Computed values

crystal & symmetry & theory & long-wavelength refractive index & ε$_{inf}$ & n(589 nm) & long-wavelength birefringence & birefringence (λ = 589 nm) & Abbe number \\
\hline
monoclinic Cd$_2$Ge$_3$O$_8$ & C2/m, #12 & r2SCAN shifted to the HSE06 gap & 1.90 & 3.60 & 1.93 & 0.014 & 0.014 & 40 \\